Task: estimate the hybrid DFT (HSE06) result for monoclinic K2CdThTeS3 [Pm] (remark: doubtful: it includes the strain energy of another functional's geometry).
Answer: mixing enthalpy with respect to P2/m K2CdThTe4 and P2/m K2CdThS4 -13.62 meV/atom